MACE-MPA-0 (machine-learned potential) gives AsMg2O6Sb in Cmcm a Debye temperature from elastic constants of 407.2 K.

r²SCAN+rVV10 predicts that Cd6SSeTe4 in P3m1 has a formation energy of -0.48 eV atom⁻¹.

PBEsol gives IrPSb in P21/c (-3% biaxial strain in the (001) plane) a wavenumber of the lowest-lying optical phonon at the Brillouin zone centre (negative if imaginary) of 99.44 1/cm.

EAM (force field) gives Pt3Ti5 in P-4m2 a bulk elastic modulus of 153 GPa.

PBEsol gives Ag2Au2SnPbO4 in C2 (+1% biaxial strain in the (001) plane) (remark: doubtful) an average ε∞ of 9.485 and an orientationally averaged refractive index in the long-wavelength limit of 3.080.

r2SCAN predicts that Au5Mn in P-62m (remark: without LO-TO splitting) has a highest phonon wavenumber at q = 0 (without LO–TO splitting) of 160 1/cm.

r2SCAN predicts that CuLi2RbSe2 in I4mm has an average electron effective mass of 0.38 m_0.

PET-MAD-S 1.6 (machine-learned potential) predicts that Rb2KI3 in P-3m1 has a volume of 48.4 Å³/atom.

PBEsol predicts that Mg3O7Zn4 in R3m has a formation energy of -1.96 eV atom⁻¹.

HSE06 predicts that ordered Hf0.5Zr2.5Rh2Cu in I4mm (+4.5% biaxial strain in the (110) plane) has a volume of 17.8 Å³/atom.

r2SCAN gives WC-type zirconium monosulfide (+2% biaxial strain in the (10-10) plane, other dimensions held) a mean nearest-neighbour (NN) spacing of 2.671 Å, a shortest bond length from S to its first coordination sphere of 2.671 Å and a longest S bond length in the first coordination shell of 2.684 Å.

r2SCAN predicts that Mg3HgTe4 in P-43m has a Hill shear modulus of 13.66 GPa, a Hill-averaged Young's modulus of 36.63 GPa, a highest phonon frequency at q = 0 for the cell used in the calculation of 267.3 1/cm, an enthalpy of mixing ΔH_mix from the F-43m end members HgTe and MgTe of 8.329 meV atom⁻¹, a Hill-averaged Poisson ratio of 0.341 and an isotropic aggregate VP of 3.443 km/s.